Relaxed structures from a DFT study of Ti on Hf's site in HfZrO4 (P21)

They can include metastable forms and reference structures, such as a clean host or a free molecule. Learned potentials proposed many of the starting structures, and made any amorphous part.

A periodic cell (Hf15O64TiZr16, charge -4, net moment 2 μB), relaxed in HSE06:
96
Lattice="-0.0046 0 10.5321 10.0993 0 5.2652 -0.0023 10.1551 5.266" pbc="T T T"
Zr 1.165 2.643 2.393
O 2.83 3.344 3.381
O 0.234 1.346 3.832
O 5.22 1.29 3.855
O 0.188 6.385 3.871
O 0.158 3.876 4.067
O 2.837 0.716 4.495
O 7.878 0.753 4.55
O 2.908 5.746 4.57
Hf 3.866 2.523 5.053
Hf 1.156 0.034 5.396
Hf 6.195 0.008 5.408
Hf 1.202 5.11 5.467
O 2.172 3.237 5.945
O 2.137 7.972 5.859
Ti 1.393 9.974 5.932
O 7.235 3.271 5.967
O 4.835 1.265 6.458
O 9.908 1.362 6.511
O 4.857 6.321 6.479
O 4.867 3.788 6.714
O 2.144 0.709 7.164
O 7.223 0.723 7.163
O 2.153 5.64 7.248
O 7.205 5.803 7.198
Zr 6.22 2.51 7.749
Zr 1.163 2.562 7.722
Zr 6.185 7.634 7.74
Zr 1.199 7.712 7.68
Zr 9.029 0.046 7.995
Zr 3.633 10.02 7.962
Zr 3.83 0.006 8.087
Zr 3.852 5.022 8.131
Zr 8.9 5.133 8.093
O 2.86 3.178 8.64
O 7.906 3.288 8.596
O 2.972 8.136 8.605
O 7.898 8.323 8.597
O 0.027 1.423 8.971
O 5.229 1.246 9.085
O 5.247 6.317 9.13
O 0.15 6.419 9.15
O 0.177 3.888 9.334
O 0.12 8.937 9.343
O 5.236 8.877 9.301
O 5.192 3.766 9.389
O 2.878 0.626 9.795
O 7.93 0.774 9.78
O 7.897 5.8 9.837
O 2.867 5.808 9.86
Hf 8.932 2.568 10.342
Hf 8.955 7.67 10.342
Hf 3.886 7.606 10.375
Hf 3.687 2.356 10.486
Hf 6.263 0.005 10.654
Hf 6.208 5.026 10.707
Hf 1.135 5.199 10.705
O 7.261 3.275 11.238
O 2.173 3.51 11.221
O 7.198 8.338 11.201
O 2.167 8.368 11.201
O 5.003 1.258 11.667
O 9.917 1.298 11.669
O 4.861 6.322 11.734
O 9.894 6.348 11.745
O 9.905 3.828 11.948
O 4.854 8.885 11.922
O 9.772 8.865 11.877
O 4.887 3.78 12.03
O 2.525 1.301 12.212
O 7.272 0.709 12.431
O 7.222 5.805 12.46
O 2.144 5.876 12.483
Zr 6.228 2.49 13.018
Zr 6.241 7.636 12.971
Zr 1.15 7.709 13.032
Zr 8.955 0.019 13.345
Zr 3.84 5.081 13.32
Zr 8.924 5.119 13.337
O 2.925 8.283 13.819
O 7.888 3.318 13.88
O 7.903 8.348 13.864
O 5.24 6.339 14.365
O 0.171 8.918 14.535
O 5.21 3.814 14.627
O 5.263 8.884 14.553
O 7.892 5.833 15.108
Hf 8.945 2.535 15.61
Hf 3.893 7.582 15.597
Hf 8.895 7.657 15.616
Hf 6.221 5.055 15.978
O 7.213 8.348 16.509
O 9.864 6.433 17.051
O 9.882 3.905 17.191
O 4.836 8.86 17.154
O 9.899 8.938 17.177

A periodic cell (Hf15O64TiZr16, charge -4), relaxed in HSE06:
96
Lattice="-0.0046 0 10.5321 10.0993 0 5.2652 -0.0023 10.1551 5.266" pbc="T T T"
O 2.198 0.666 1.75
Zr 1.192 2.472 2.366
Zr 3.834 0.034 2.727
O 2.87 3.227 3.288
O 0.215 1.268 3.849
O 5.195 1.284 3.761
O 0.221 6.35 3.915
O 0.169 3.815 4.089
O 2.848 0.736 4.48
O 7.848 0.743 4.548
O 2.935 5.636 4.66
Hf 3.845 2.553 5.061
Hf 1.173 0.029 5.438
Hf 6.182 0.018 5.441
Hf 1.179 5.053 5.489
O 2.106 8.04 5.905
O 2.174 3.254 5.966
O 7.257 3.278 5.988
O 4.972 1.402 6.328
O 4.896 6.387 6.523
O 9.754 1.349 6.584
O 4.875 3.864 6.71
O 2.221 0.799 7.067
O 7.178 0.666 7.22
O 7.247 5.82 7.213
O 2.145 5.766 7.25
Zr 6.194 2.498 7.724
Zr 1.145 7.624 7.732
Zr 6.248 7.652 7.74
Zr 1.266 2.472 7.794
Zr 8.956 0.013 8.007
Zr 8.948 5.088 8.09
Zr 3.885 5.159 8.08
O 7.912 3.264 8.598
O 2.877 3.431 8.592
O 2.878 8.34 8.571
O 7.933 8.332 8.633
O 0.006 1.333 8.984
O 5.164 1.263 9.139
O 0.189 6.36 9.146
O 5.264 6.394 9.156
O 5.252 3.845 9.327
O 0.19 8.9 9.32
O 5.236 8.915 9.299
O 0.17 3.819 9.381
O 2.601 1.133 9.606
O 7.902 0.752 9.801
O 7.931 5.809 9.845
O 2.875 5.877 9.873
Hf 3.852 2.595 10.309
Hf 8.927 2.54 10.353
Hf 8.955 7.645 10.411
Hf 3.887 7.68 10.387
Hf 6.194 0.042 10.661
Hf 1.168 5.109 10.727
Hf 6.239 5.103 10.725
O 2.195 3.326 11.227
O 7.244 3.288 11.231
O 7.231 8.343 11.243
O 2.196 8.391 11.258
O 4.834 1.318 11.689
O 9.9 1.272 11.688
O 4.878 6.383 11.743
O 9.878 6.316 11.784
O 4.849 8.935 11.911
O 9.94 3.786 12.003
O 4.873 3.87 11.971
O 9.892 8.84 11.964
O 7.205 0.754 12.427
O 2.108 5.72 12.484
O 7.227 5.79 12.476
Zr 6.201 2.578 13
Zr 6.2 7.662 12.997
Zr 1.226 7.668 13.08
Zr 8.895 0.012 13.308
Zr 8.92 5.064 13.364
Zr 3.833 5.168 13.366
O 3.213 7.712 13.648
Zr 3.584 9.887 13.593
O 7.87 3.299 13.884
O 7.943 8.291 13.871
O 5.332 6.312 14.444
O 5.223 3.808 14.608
O 0.163 8.876 14.604
O 5.348 8.86 14.558
O 7.949 5.799 15.144
Hf 8.933 2.487 15.635
Hf 3.901 7.611 15.601
Hf 8.927 7.641 15.635
Ti 1.647 9.773 15.627
Hf 6.237 5.067 15.993
O 7.263 8.387 16.524
O 9.906 6.399 17.045
O 9.947 3.851 17.235
O 4.899 8.918 17.206
O 9.921 8.928 17.197

A periodic cell (Hf15O64TiZr16, charge -4), relaxed in HSE06 with forces of up to 0.12 eV/Å left:
96
Lattice="-0.0046 0 10.5321 10.0993 0 5.2652 -0.0023 10.1551 5.266" pbc="T T T"
O 2.212 0.705 1.794
Zr 1.196 2.49 2.381
Zr 3.847 0.035 2.736
O 2.873 3.238 3.297
O 0.217 1.269 3.848
O 5.203 1.283 3.761
O 0.214 6.34 3.911
O 0.165 3.814 4.094
O 2.858 0.736 4.493
O 7.852 0.741 4.549
O 2.931 5.636 4.661
Hf 3.847 2.554 5.066
Hf 1.175 0.026 5.432
Hf 6.19 0.016 5.442
Hf 1.178 5.054 5.492
O 2.093 8.025 5.927
O 2.175 3.254 5.969
O 7.261 3.282 5.989
O 4.977 1.398 6.329
O 4.893 6.388 6.517
O 9.781 1.339 6.569
O 4.879 3.862 6.713
O 2.218 0.798 7.069
O 7.189 0.671 7.218
O 7.246 5.825 7.211
O 2.143 5.758 7.256
Zr 6.195 2.497 7.724
Zr 1.15 7.612 7.739
Zr 6.243 7.653 7.731
Zr 1.266 2.469 7.797
Zr 8.961 0.018 8.005
Zr 8.944 5.086 8.09
Zr 3.886 5.156 8.077
O 7.913 3.262 8.598
O 2.875 3.432 8.591
O 2.88 8.345 8.571
O 7.927 8.334 8.628
O 0.002 1.337 8.983
O 5.166 1.262 9.129
O 0.185 6.355 9.144
O 5.263 6.393 9.151
O 5.249 3.845 9.33
O 0.19 8.899 9.313
O 5.241 8.914 9.3
O 0.165 3.819 9.383
O 2.597 1.124 9.604
O 7.904 0.75 9.796
O 7.928 5.812 9.842
O 2.875 5.877 9.868
Hf 3.848 2.585 10.302
Hf 8.927 2.537 10.357
Hf 8.963 7.647 10.398
Hf 3.89 7.677 10.383
Hf 6.194 0.039 10.657
Hf 1.171 5.101 10.723
Hf 6.239 5.103 10.723
O 2.194 3.32 11.226
O 7.247 3.29 11.232
O 7.237 8.343 11.242
O 2.199 8.386 11.242
O 4.839 1.317 11.683
O 9.905 1.269 11.687
O 4.879 6.385 11.741
O 9.876 6.316 11.781
O 4.851 8.937 11.918
O 9.94 3.783 12.006
O 4.873 3.869 11.973
O 9.902 8.846 11.957
O 7.209 0.753 12.425
O 2.111 5.712 12.477
O 7.225 5.791 12.477
Zr 6.202 2.578 12.997
Zr 6.207 7.662 12.999
Zr 1.218 7.654 13.061
Zr 8.901 0.006 13.306
Zr 8.918 5.061 13.36
Zr 3.836 5.17 13.369
O 3.201 7.705 13.647
Zr 3.585 9.883 13.571
O 7.869 3.299 13.884
O 7.942 8.3 13.871
O 5.33 6.317 14.441
O 5.225 3.809 14.61
O 0.17 8.87 14.582
O 5.335 8.861 14.557
O 7.945 5.802 15.139
Hf 8.931 2.488 15.635
Hf 3.879 7.613 15.598
Hf 8.924 7.64 15.63
Ti 1.601 9.82 15.744
Hf 6.233 5.072 15.991
O 7.257 8.386 16.52
O 9.911 6.397 17.038
O 9.946 3.85 17.237
O 4.89 8.921 17.201
O 9.912 8.924 17.182

A periodic cell (Hf15O64TiZr16, charge -4, net moment 2 μB), relaxed in DD-RSH-CAM:
96
Lattice="-0.0046 0 10.5321 10.0993 0 5.2652 -0.0023 10.1551 5.266" pbc="T T T"
Zr 1.179 2.621 2.398
O 2.82 3.353 3.387
O 0.214 1.334 3.812
O 5.209 1.285 3.836
O 0.174 6.376 3.852
O 0.143 3.87 4.093
O 2.825 0.728 4.479
O 7.863 0.765 4.541
O 2.895 5.757 4.553
Hf 3.865 2.511 5.053
Hf 1.159 0.016 5.389
Hf 1.212 5.097 5.469
O 2.159 7.983 5.88
O 2.191 3.249 5.96
O 7.256 3.287 5.982
O 4.85 1.26 6.439
O 9.912 1.358 6.506
O 4.88 6.323 6.456
O 4.887 3.784 6.744
O 2.162 0.729 7.148
O 7.236 0.737 7.155
O 2.173 5.657 7.238
O 7.226 5.827 7.192
Zr 1.174 2.544 7.723
Zr 6.184 7.627 7.742
Zr 1.201 7.71 7.681
Zr 6.227 2.503 7.754
Zr 9.012 0.038 7.989
Zr 3.62 10.007 7.968
Zr 3.846 5.013 8.132
Zr 8.899 5.123 8.093
O 7.889 3.308 8.61
O 2.96 8.138 8.617
O 7.87 8.35 8.612
O 2.842 3.202 8.65
O 0.005 1.418 8.949
O 5.226 1.236 9.057
O 5.232 6.312 9.112
O 0.138 6.409 9.133
O 5.217 8.871 9.316
O 5.175 3.76 9.416
O 0.158 3.882 9.36
O 0.099 8.931 9.351
O 2.875 0.65 9.767
O 7.911 0.791 9.767
O 7.885 5.815 9.826
O 2.856 5.81 9.854
Hf 8.931 2.557 10.347
Hf 8.947 7.657 10.349
Hf 3.876 7.594 10.379
Hf 3.69 2.354 10.484
Hf 6.216 5.017 10.709
Hf 1.138 5.184 10.705
Hf 6.195 10.148 10.669
O 2.194 3.515 11.243
O 7.201 8.347 11.211
O 2.176 8.384 11.21
O 7.285 3.297 11.255
O 5.03 1.277 11.636
O 9.938 1.29 11.648
O 4.877 6.316 11.717
O 9.912 6.336 11.727
O 9.762 8.847 11.893
O 4.864 8.875 11.938
O 9.927 3.816 11.976
O 4.916 3.787 12.061
O 2.548 1.303 12.198
O 7.29 0.732 12.419
O 7.246 5.831 12.454
O 2.164 5.898 12.471
Zr 6.232 2.48 13.022
Zr 6.243 7.628 12.977
Zr 1.149 7.696 13.036
Zr 8.943 0.001 13.341
Zr 3.837 5.072 13.316
Zr 8.925 5.107 13.333
Zr 3.824 10.15 13.345
O 2.904 8.303 13.829
O 7.869 3.338 13.892
O 7.876 8.374 13.882
O 5.224 6.334 14.342
O 0.149 8.905 14.537
O 5.245 8.881 14.569
O 5.192 3.816 14.657
O 7.875 5.851 15.093
Hf 8.937 2.521 15.609
Hf 3.89 7.569 15.594
Hf 8.889 7.641 15.616
Hf 6.262 10.152 15.914
Hf 6.229 5.047 15.983
Ti 1.374 9.986 16.412
O 7.228 8.367 16.523
O 9.881 6.427 17.034
O 9.909 3.898 17.222
O 4.836 8.862 17.173
O 9.91 8.932 17.192

A periodic cell (Hf15O64TiZr16, charge -4), relaxed in DD-RSH-CAM with forces of up to 0.16 eV/Å left:
96
Lattice="-0.0046 0 10.5321 10.0993 0 5.2652 -0.0023 10.1551 5.266" pbc="T T T"
O 2.223 0.687 1.732
Zr 1.198 2.455 2.367
Zr 3.835 0.019 2.721
O 2.851 3.245 3.302
O 5.177 1.274 3.735
O 0.2 1.261 3.829
O 0.203 6.343 3.894
O 0.145 3.812 4.119
O 2.83 0.751 4.458
O 7.832 0.761 4.534
O 2.916 5.654 4.645
Hf 3.838 2.533 5.059
Hf 1.178 0.016 5.433
Hf 6.193 0.001 5.441
Hf 1.182 5.04 5.491
O 2.112 8.072 5.917
O 2.197 3.272 5.982
O 7.276 3.298 6.004
O 5.003 1.409 6.301
O 4.913 6.378 6.505
O 9.771 1.342 6.568
O 4.895 3.859 6.737
O 2.241 0.818 7.047
O 7.199 0.689 7.208
O 2.167 5.787 7.236
O 7.268 5.84 7.2
Zr 6.201 2.488 7.728
Zr 1.151 7.612 7.734
Zr 6.253 7.637 7.741
Zr 1.276 2.457 7.796
Zr 8.956 0.003 8.003
Zr 3.883 5.145 8.079
Zr 8.942 5.075 8.092
O 7.895 3.283 8.613
O 2.855 3.449 8.61
O 2.86 8.364 8.583
O 7.915 8.354 8.647
O 5.15 1.256 9.118
O 0.172 6.351 9.126
O 5.248 6.387 9.136
O 0.176 8.891 9.337
O 5.221 8.906 9.317
O 0.147 3.816 9.41
O 5.231 3.838 9.354
O 2.574 1.146 9.581
O 7.885 0.77 9.786
O 7.911 5.831 9.834
O 2.858 5.898 9.859
Hf 3.843 2.573 10.31
Hf 8.919 2.526 10.361
Hf 8.953 7.634 10.415
Hf 3.883 7.668 10.393
Hf 6.199 0.026 10.655
Hf 1.175 5.098 10.728
Hf 6.241 5.093 10.729
O 2.212 3.334 11.24
O 7.262 3.308 11.248
O 2.21 8.409 11.269
O 7.249 8.36 11.26
O 4.855 1.31 11.669
O 9.921 1.264 11.668
O 4.887 6.377 11.731
O 9.896 6.306 11.767
O 4.869 8.925 11.927
O 9.959 3.78 12.032
O 4.894 3.861 11.999
O 9.894 8.822 11.99
O 7.226 0.773 12.412
O 2.129 5.741 12.468
O 7.246 5.813 12.466
Zr 6.208 2.563 13.003
Zr 6.202 7.651 13.003
Zr 1.222 7.657 13.076
Zr 8.89 0.002 13.302
Zr 3.826 5.146 13.368
Zr 8.917 5.051 13.361
Zr 3.576 9.883 13.592
O 3.197 7.731 13.656
O 7.848 3.321 13.896
O 7.924 8.319 13.883
O 10.082 1.342 14.224
O 5.312 6.295 14.422
O 5.206 3.793 14.632
O 5.338 8.843 14.568
O 0.158 8.872 14.623
O 7.929 5.819 15.129
Hf 8.922 2.477 15.638
Hf 3.893 7.601 15.599
Hf 8.919 7.629 15.633
Ti 1.654 9.776 15.614
Hf 6.239 5.056 15.988
O 7.278 8.405 16.537
O 9.92 6.392 17.024
O 4.915 8.91 17.224
O 9.932 8.924 17.214
O 9.971 3.848 17.268

A periodic cell (Hf15O64TiZr16, charge -4), relaxed in DD-RSH-CAM with forces of up to 0.11 eV/Å left:
96
Lattice="-0.0046 0 10.5321 10.0993 0 5.2652 -0.0023 10.1551 5.266" pbc="T T T"
O 2.244 0.729 1.792
Zr 1.201 2.482 2.383
Zr 3.857 0.019 2.735
O 2.851 3.259 3.311
O 5.188 1.277 3.736
O 0.204 1.263 3.825
O 0.195 6.332 3.891
O 0.144 3.808 4.122
O 2.848 0.749 4.479
O 7.838 0.754 4.533
O 2.911 5.657 4.649
Hf 3.841 2.535 5.063
Hf 1.18 0.012 5.423
Hf 1.181 5.04 5.495
O 2.103 8.051 5.949
O 2.196 3.265 5.984
O 7.278 3.299 6.003
O 5.01 1.406 6.303
O 9.818 1.324 6.537
O 4.905 6.383 6.505
O 4.899 3.861 6.74
O 2.232 0.803 7.053
O 7.215 0.695 7.202
O 2.161 5.771 7.248
O 7.262 5.841 7.201
Zr 6.202 2.49 7.726
Zr 1.161 7.602 7.741
Zr 6.249 7.638 7.736
Zr 1.277 2.447 7.801
Zr 8.968 0.01 7.992
Zr 3.886 5.144 8.078
Zr 8.933 5.074 8.094
O 7.896 3.277 8.611
O 2.857 3.445 8.607
O 2.869 8.367 8.584
O 7.911 8.352 8.639
O 5.145 1.251 9.107
O 0.169 6.347 9.126
O 5.248 6.385 9.137
O 0.181 8.892 9.319
O 5.23 8.906 9.316
O 0.141 3.818 9.412
O 5.226 3.834 9.358
O 2.554 1.133 9.58
O 7.89 0.762 9.778
O 7.909 5.829 9.835
O 2.857 5.896 9.855
Hf 3.83 2.56 10.303
Hf 8.918 2.521 10.362
Hf 8.969 7.642 10.393
Hf 3.886 7.665 10.387
Hf 6.199 0.024 10.651
Hf 1.174 5.092 10.724
Hf 6.239 5.093 10.728
Hf 6.203 10.154 10.707
O 2.207 3.33 11.238
O 7.265 3.309 11.247
O 2.209 8.398 11.248
O 7.256 8.358 11.258
O 4.858 1.31 11.663
O 9.923 1.26 11.664
O 4.888 6.383 11.734
O 9.892 6.309 11.766
O 4.872 8.929 11.931
O 9.96 3.774 12.035
O 4.893 3.866 12.003
O 9.924 8.844 11.96
O 7.228 0.771 12.408
O 2.13 5.729 12.463
O 7.24 5.808 12.47
Zr 6.207 2.568 12.999
Zr 1.206 7.641 13.048
Zr 6.214 7.651 13.005
Zr 8.916 5.049 13.358
Zr 3.83 5.155 13.372
Zr 3.587 9.88 13.566
O 3.17 7.733 13.665
O 7.85 3.316 13.896
O 7.934 8.325 13.875
O 10.07 1.347 14.215
O 5.309 6.303 14.423
O 5.21 3.798 14.634
O 5.333 8.845 14.564
O 0.166 8.862 14.578
O 7.925 5.822 15.125
Hf 8.924 2.474 15.635
Hf 3.867 7.611 15.599
Hf 8.919 7.631 15.627
Ti 1.569 9.856 15.798
Hf 6.234 5.065 15.988
O 7.268 8.397 16.529
O 9.924 6.391 17.019
O 4.91 8.915 17.22
O 9.915 8.917 17.184
O 9.965 3.848 17.272
Zr 8.896 10.148 18.561

A periodic cell (Hf15O64TiZr16, charge -3, net moment 1 μB), relaxed in HSE06 with forces of up to 0.14 eV/Å left:
96
Lattice="-0.0046 0 10.5321 10.0993 0 5.2652 -0.0023 10.1551 5.266" pbc="T T T"
Zr 1.194 2.605 2.395
O 2.838 3.343 3.384
O 0.24 1.309 3.835
O 5.182 1.259 3.819
O 0.184 6.364 3.864
O 0.157 3.849 4.071
O 2.837 0.72 4.516
O 7.876 0.751 4.551
O 2.876 5.804 4.575
Hf 3.86 2.524 5.066
Hf 1.154 0.022 5.408
Hf 1.194 5.087 5.459
O 2.179 3.251 5.965
O 7.238 3.264 5.973
O 2.218 8.256 5.969
O 4.844 1.269 6.452
O 9.892 1.325 6.534
O 4.862 6.342 6.479
O 4.868 3.8 6.712
O 2.151 0.714 7.157
O 7.212 0.704 7.174
O 2.174 5.74 7.209
O 7.209 5.793 7.202
Zr 1.169 2.542 7.745
Zr 6.216 2.52 7.746
Zr 6.2 7.633 7.739
Zr 1.166 7.724 7.684
Zr 8.993 0.034 8.006
Zr 3.705 10.075 7.998
Zr 3.839 0.003 8.075
Zr 3.845 5.052 8.108
Zr 8.905 5.108 8.086
O 2.858 3.228 8.619
O 7.907 3.267 8.601
O 2.944 8.225 8.612
O 7.912 8.33 8.598
O 5.238 1.241 9.081
O 0.1 1.351 9.06
O 5.243 6.32 9.13
O 0.158 6.397 9.133
O 0.177 3.861 9.337
O 0.137 8.914 9.324
O 5.248 8.874 9.303
O 5.185 3.762 9.39
O 2.853 0.695 9.75
O 7.936 0.753 9.792
O 2.858 5.825 9.84
O 7.899 5.789 9.835
Hf 8.931 2.553 10.348
Hf 8.94 7.644 10.344
Hf 3.728 2.396 10.442
Hf 3.879 7.614 10.366
Hf 6.205 5.031 10.711
Hf 1.143 5.172 10.699
Hf 6.2 10.149 10.683
O 7.265 3.273 11.246
O 2.191 3.474 11.22
O 7.188 8.322 11.202
O 2.165 8.358 11.216
O 4.993 1.276 11.663
O 9.912 1.291 11.705
O 4.856 6.328 11.739
O 9.915 6.346 11.735
O 9.755 8.846 11.872
O 4.848 8.882 11.925
O 4.894 3.795 12.03
O 9.919 3.817 11.961
O 2.469 1.181 12.233
O 7.269 0.703 12.44
O 7.225 5.801 12.46
O 2.154 5.857 12.475
Zr 6.229 2.496 13.011
Zr 6.232 7.627 12.978
Zr 1.157 7.681 13.018
Zr 3.849 5.089 13.331
Zr 8.923 5.103 13.335
Zr 8.953 0.013 13.354
O 2.9 8.305 13.847
O 7.907 3.288 13.881
O 7.896 8.338 13.873
O 5.238 6.335 14.376
O 0.191 8.902 14.542
O 5.22 3.802 14.631
O 5.245 8.882 14.567
O 7.899 5.814 15.104
Hf 8.941 2.53 15.625
Hf 3.876 7.614 15.62
Hf 8.899 7.637 15.613
Hf 6.257 10.153 15.933
Hf 6.219 5.062 15.983
Ti 1.202 10.079 16.121
O 7.22 8.335 16.507
O 9.875 6.408 17.04
O 9.9 3.874 17.195
O 4.859 8.886 17.178
O 9.893 8.924 17.177

A periodic cell (Hf15O64TiZr16, charge -3, net moment 1 μB), relaxed in DD-RSH-CAM with forces of up to 0.11 eV/Å left:
96
Lattice="-0.0046 0 10.5321 10.0993 0 5.2652 -0.0023 10.1551 5.266" pbc="T T T"
Zr 1.203 2.581 2.398
O 2.82 3.356 3.393
O 0.223 1.297 3.813
O 5.166 1.255 3.794
O 0.169 6.356 3.846
O 0.141 3.84 4.095
O 2.821 0.737 4.5
O 7.856 0.766 4.533
O 2.86 5.822 4.567
Hf 3.854 2.513 5.066
Hf 1.158 0.008 5.401
Hf 1.2 5.072 5.46
O 2.197 3.264 5.978
O 7.255 3.285 5.991
O 2.242 8.279 6.002
O 4.861 1.263 6.428
O 9.895 1.327 6.524
O 4.881 6.343 6.462
O 4.888 3.797 6.741
O 2.17 0.735 7.134
O 7.23 0.723 7.157
O 2.193 5.75 7.202
O 7.23 5.812 7.194
Zr 1.174 2.523 7.741
Zr 6.222 2.508 7.75
Zr 6.202 7.619 7.741
Zr 1.174 7.705 7.693
Zr 8.984 0.026 7.996
Zr 3.712 10.064 8.005
Zr 3.84 5.039 8.114
Zr 8.904 5.096 8.088
O 2.833 3.253 8.632
O 7.888 3.287 8.615
O 2.931 8.246 8.643
O 7.887 8.346 8.614
O 0.064 1.351 9.024
O 5.231 1.232 9.051
O 5.227 6.313 9.114
O 0.144 6.384 9.119
O 0.126 8.907 9.33
O 5.235 8.864 9.32
O 5.17 3.758 9.416
O 0.157 3.851 9.364
O 2.852 0.731 9.706
O 7.924 0.771 9.774
O 2.844 5.837 9.834
O 7.887 5.807 9.827
Hf 3.721 2.384 10.441
Hf 8.927 2.542 10.352
Hf 3.876 7.6 10.375
Hf 8.935 7.633 10.351
Hf 6.21 5.023 10.714
Hf 1.146 5.154 10.705
Hf 6.206 10.134 10.68
O 2.206 3.476 11.24
O 7.201 8.337 11.219
O 2.182 8.374 11.234
O 7.285 3.293 11.261
O 5.021 1.287 11.632
O 9.93 1.283 11.68
O 4.873 6.324 11.728
O 9.934 6.337 11.722
O 9.773 8.835 11.896
O 4.864 8.873 11.941
O 9.937 3.807 11.987
O 4.923 3.806 12.064
O 2.5 1.183 12.222
O 7.285 0.726 12.422
O 7.248 5.826 12.452
O 2.173 5.875 12.47
Zr 6.235 2.488 13.01
Zr 6.235 7.616 12.986
Zr 1.154 7.668 13.019
Zr 3.845 5.082 13.333
Zr 8.921 5.086 13.336
Zr 3.835 10.148 13.33
O 7.885 3.309 13.895
O 2.874 8.328 13.865
O 7.875 8.365 13.888
O 5.219 6.332 14.358
O 0.153 8.877 14.533
O 5.227 8.877 14.581
O 5.2 3.797 14.659
O 7.881 5.833 15.092
Hf 8.931 2.517 15.628
Hf 3.872 7.608 15.626
Hf 8.895 7.626 15.612
Hf 6.263 10.144 15.922
Hf 6.223 5.053 15.985
Ti 1.186 10.083 16.055
O 7.236 8.352 16.522
O 9.889 6.399 17.022
O 9.923 3.866 17.227
O 4.879 8.886 17.198
O 9.907 8.916 17.188
Zr 8.935 10.149 18.605
